Computed values

- solution equilibrium C₃H₄O₄ ⇄ C₃H₃O₄⁻ + H⁺ (solvent: water), ligand, in any protonation state: malonate: PBE0-D3(BJ)/SMD//B3LYP-D4 with 12 explicit outer waters (remark: the method's mean absolute error on like measurements is 1.6 log units; a structure keeps a stray imaginary mode) negative base-10 logarithm of the acid dissociation constant at 25 °C 1.2
- loss of H⁺ and H₂O from [Mn(NH₃)₂(H₂O)₄]²⁺ to give [Mn(NH₃)₂(OH)(H₂O)₂]⁺ in aqueous solution: LC-ωPBE-D3(BJ)/SMD//B3LYP-D4 with no outer waters and a literature proton hydration energy (remark: the same calculation in ωB97M-V/SMD missed its lab check; the method's mean absolute error on like measurements is 4.1 log units) negative base-10 logarithm of the acid dissociation constant at 25 °C 12.6
- aqueous-phase deprotonation step [PdCl₂(H₂O)₂] → [PdCl₂(OH)(H₂O)]⁻ + H⁺: PBE0-D3(BJ)/SMD//B3LYP-D4 with no outer waters and a literature proton hydration energy (remark: the same calculation in ωB97M-V/SMD missed its lab check; the method's mean absolute error on like measurements is 4.1 log units) negative base-10 logarithm of the acid dissociation constant at 25 °C 7.5
- [In(C₄H₄O₆)(H₂O)₄]⁺ = [In(C₄H₄O₆)(OH)(H₂O)₂] + H₂O + H⁺ (aqueous), ligand, in any protonation state: L-tartrate: ωB97M-V/SMD//B3LYP-D4 with 12 explicit outer waters (remark: this method missed its lab check; the method's mean absolute error on like measurements is 1.6 log units) negative base-10 logarithm of the acid dissociation constant at 25 °C 2.5, standard reaction Gibbs energy at 25 °C 14.0 kJ mol⁻¹
- the aqueous equilibrium [SiF2(OH)3]⁻ ⇌ [SiO2F2]²⁻ + H2O + H⁺: PBE0-D3(BJ)/SMD//B3LYP-D4 with 12 explicit outer waters (remark: the same calculation in ωB97M-V/SMD missed its lab check; the method's mean absolute error on like measurements is 2.2 log units) negative base-10 logarithm of the acid dissociation constant at 25 °C 7.7
- dissociation of aqueous [MoO₂F(OH)(H₂O)₂] into [MoO₃F(H₂O)]⁻, H⁺ and H₂O: ωB97M-V/C-PCM//B3LYP-D4 with no outer waters and a literature proton hydration energy (remark: the same calculation in ωB97M-V/SMD missed its lab check) negative base-10 logarithm of the acid dissociation constant at 25 °C 1.6
- the aqueous equilibrium [Fe(C6H4O2)(H2O)4]⁺ ⇌ [Fe(C6H4O2)(OH)(H2O)3] + H⁺, ligand, in any protonation state: catecholate: ωB97M-V/C-PCM//B3LYP-D4 with no outer waters and a literature proton hydration energy (remark: the same calculation in ωB97M-V/SMD missed its lab check; a ligand is largely a radical, so the oxidation state is only formal) negative base-10 logarithm of the acid dissociation constant at 25 °C 8.5
- [WO₂(H₃SiO₄)(OH)(H₂O)₂](aq) ⇌ [WO₃(H₃SiO₄)]⁻(aq) + 2 H₂O + H⁺(aq), ligand, in any protonation state: silicate: PBE0-D3(BJ)/SMD//B3LYP-D4 with 12 explicit outer waters (remark: the same calculation in ωB97M-V/SMD missed its lab check; the method's mean absolute error on like measurements is 2.2 log units) negative base-10 logarithm of the acid dissociation constant at 25 °C -1.7
- solution equilibrium C₆H₆O₃ ⇄ C₆H₅O₃⁻ + H⁺ (solvent: water), ligand, in any protonation state: maltolate: r2SCAN-D4/SMD//B3LYP-D4 with no outer waters and a literature proton hydration energy (remark: the same calculation in ωB97M-V/SMD missed its lab check; the method's mean absolute error on like measurements is 3.4 log units) negative base-10 logarithm of the acid dissociation constant at 25 °C 13.3
- the aqueous equilibrium H4P2O7 ⇌ H3P2O7⁻ + H⁺, ligand, in any protonation state: pyrophosphate: DLPNO-CCSD(T)/CBS//B3LYP-D4 plus ωB97M-V/SMD solvation with no outer waters and a literature proton hydration energy (remark: the same calculation in ωB97M-V/SMD missed its lab check; the method's mean absolute error on like measurements is 3.2 log units) negative base-10 logarithm of the acid dissociation constant at 25 °C -1.7
- the aqueous equilibrium [Co(H2PO4)(H2O)5]⁺ ⇌ [Co(HPO4)(H2O)5] + H⁺, ligand, in any protonation state: phosphate: ωB97M-V/SMD//B3LYP-D4 with 12 explicit outer waters (remark: this method missed its lab check; the method's mean absolute error on like measurements is 1.6 log units) negative base-10 logarithm of the acid dissociation constant at 25 °C 3.2, standard reaction Gibbs energy at 25 °C 18.5 kJ mol⁻¹
- ionization of the monoanion [RuF₄(H₂O)₂]⁻ to the dianion [RuF₄(OH)(H₂O)]²⁻ and H⁺ in aqueous media: PBE0-D3(BJ)/SMD//B3LYP-D4 with no outer waters and a literature proton hydration energy (remark: the same calculation in ωB97M-V/SMD missed its lab check; the method's mean absolute error on like measurements is 4.1 log units) negative base-10 logarithm of the acid dissociation constant at 25 °C 12.6